DFT results

| Crystal | Space group | Case | Functional | Remark | Result |
|---|---|---|---|---|---|
| the gas-phase reaction SeCl(NHMe) → SeCl + NHMe | - | - | PBE0-D3(BJ) | not checked against measurements | bond strength as the dissociation enthalpy at T = 298 K 242.9 kJ mol⁻¹; entropy of reaction, ΔS_rxn (T = 298 K, P = 1 bar) 156 J/(mol K) |
| amorphous In-Ga-O with In:Ga = 2:1 | - | O atom (bonded to 4 In at 2.10 to 2.43 Å), quenched, defect-free, sample ID 1 | r2SCAN meta-GGA | such values missed their lab check; a learned potential made the glass | ¹⁷O C_Q 2.55 MHz; EFG asymmetry parameter η 0.51 |
| AlN | P6_3mc | PKA on the N sublattice, wurtzite-type, 192-atom supercell at 0 K, one trajectory, recoil atom 4-fold coordinated by Al, launched with 61.6 eV along [0.19 0.81 -1 0.17], 14° from head-on with a bonding partner, Al atom 1.8 Å along the launch line and 0.4 Å off it | HSE06 on r2SCAN geometries | not checked against measurements | trajectory maximum of E_pot − E_pot(perfect crystal) 44.35 eV |
| a-TiO2 with a surface OH coverage of 4.1 per nm² | - | reaction O-H* + Ru(C6H6)(chd) → O-Ru(chd)(C6H6·H)* (Ru(C6H6)(chd) = (benzene)(1,3-cyclohexadiene)ruthenium), supercell area 1.46 nm², p_gas = 10 Pa | transition-state theory on optB88-vdW//r2SCAN+rVV10 | r2SCAN+rVV10 missed its lab check on sticking probabilities; a lower path may exist; one patch of a glass that a learned potential made; the product can fall back, so it assumes a further step that takes 1 s; with estimated vibrations | log10 of the net rate per site in s⁻¹ at 150 °C, ignoring competing reactions -3.3; log10 of the net rate per site in s⁻¹ at 250 °C, ignoring competing reactions -5.3; log10 of the net rate per site in s⁻¹ at 350 °C, ignoring competing reactions -7.0; log10 of the net rate per site in s⁻¹ at 450 °C, ignoring competing reactions -8.2 |
| (101)-oriented alpha-cristobalite SiO2 with 4.9 surface NH2 sites per nm² | - | band of the rock of CH3 bonded to Si (the 2nd highest in wavenumber of 3 such; 2 modes per cell) at the reacting site after the step N-H* + SiMe3(NMe2) → N-SiMe3* + HNMe2, supercell cross-section 1.6 nm² | DFT (PBEsol) | not checked against measurements; one of several forms of this termination; the product may have lower forms; rough, from few k-points | per-cell infrared absorption intensity summed over x and y in the surface plane 140 km/mol |
| 3-atom Mo cluster on bare Si0.5Ge0.5(100), with buckled dimers (p(2×2)) | - | lowest-energy flat-lying configuration | r2SCAN+rVV10 | an atom lies within the surface; the flat form isn't level | r_min(Mo-Mo) within the cluster 2.34 angstrom; distance to the nearest surface Si atom 2.50 angstrom; sum of the Bader charges of the cluster atoms 1.17 e; cluster-projected net spin moment, Hirshfeld scheme 0.0 μB; adhesion energy relative to the free cluster frozen in its supported geometry (positive = bound) 9.37 eV |
| monoclinic HfO2 | P2_1/c | H_i–N_O center, q = 0, 3-fold coordinated O site, host O–Hf bond lengths 2.04–2.14 Å | r2SCAN meta-GGA | such values missed their lab check | initial-state shift in O 1s core-electron binding energy (ΔCEBE) from its perfect-crystal value, for a single atom 3.2 Å from the defect center 0.02 eV; initial-state shift in O 1s core-electron binding energy (ΔCEBE) from its perfect-crystal value, for a single atom 3.3 Å from the defect center 0.06 eV; initial-state shift in O 1s core-electron binding energy (ΔCEBE) from its perfect-crystal value, for a single atom 3.5 Å from the defect center 0.07 eV |
| gaseous SiH3(OAc) | - | name: (acetato)silane | CCSD(T)//ωB97X-D3(BJ) | not checked against measurements | vertical ionization energy 10.81 eV; adiabatic ionization energy (cation is a weakly bound complex of fragments) 9.95 eV |
| (11-24)/(11-24) symmetric tilt interface with common [1-100] axis between two grains of hcp Zr | - | - | RPBE | the same calculation in r2SCAN missed its lab check; a lower structure may exist; may depend on the cell's size; the boundary is a wide layer | E_GB 0.514 J/m^2 |
| amorphous In-Ga-Zn oxide (In:Ga:Zn = 2:3:1) | - | O atom (bonded to 3 Ga and 1 Zn at 1.91 to 2.11 Å), defect-free, quenched sample 1 | LAK on r2SCAN geometries | such values missed their lab check; a learned potential made the glass | ¹⁷O C_Q 2.37 MHz |
| amorphous InGaZnO4 (cooled at 270 K/ps) | - | Ga atom (bonded to 4 O; 3.82 Å from the defect) at an O vacancy (charge +2; the missing O was bonded to 2 In and 1 Ga; nearest metals In at 2.6 Å, In at 2.6 Å, Zn at 2.8 Å, In at 2.9 Å and Ga at 3.1 Å) | LAK on r2SCAN geometries | such values missed their lab check; a learned potential made the glass | C_Q(⁷¹Ga) 18.3 MHz |
| clean (0001) facet of Ru | - | bis(ethylcyclopentadienyl)ruthenium adsorbed on a full inhibitor layer of butylphosphonic acid (bound by BuPO3H2 → PC4H10O3* + ½ H2; 5.7 per nm²), less one molecule per cell,, simulation cell cross-section 1.57 nm² | optB88-vdW//r2SCAN+rVV10 | not checked against measurements; the reference layer relaxed to a lower form | adsorption energy for molecular (undissociated) adsorption, negative if favourable -0.95 eV |
| β-ZrF4(-111) slab | - | reaction Zr(CH3)* + F* + Al(CH3)3(g) → Zr(CH3)2* + AlF(CH3)2(g) at a top Zr atom (originally bonded to 6 F), 1.80 nm^2 surface supercell | ωB97M-V//r2SCAN+rVV10 | not checked against measurements | reaction energy ΔE for taking up the ligand 0.82 eV |
| diamond cubic Si | - | N_i–Sb_Si center, charge state +2, Cs symmetry | RPBE at r2SCAN's lattice | - | average N–Si bond length (2 bonds of the defect N, 64-site supercell, single k-point) 1.734 angstrom |
| M-phase (P21/c) ZrO2 (-111) film with 8 layers of metal ions and vacuum on both sides | - | H2O adsorbed on both faces, 4 per 44 Å² on each | r2SCAN+rVV10 | not checked against measurements; some molecules are loosely bound and turn easily; sensitive to the arrangement of H | average bond distance in metal layer 7 counting from the face with the higher vacuum energy 2.142 angstrom; average bond distance in metal layer 8 counting from the face with the higher vacuum energy 2.150 angstrom |
| clean W(110) single-crystal surface | - | ordered monolayer of the alcohol C12H26O (R-OH → RO* + ½ H2, R = dodecyl), molecules packed at 3.54 per nm², 1 to a cell | rev-vdW-DF2 | not checked against measurements | reaction energy per molecule relative to the uncoated surface and gas-phase molecules (negative = favorable) -2.54 eV; grafting energy per unit area from the vapour onto the ungrafted surface (negative = favourable) -9.0 eV/nm²; φ (uncoated substrate) 5.07 eV |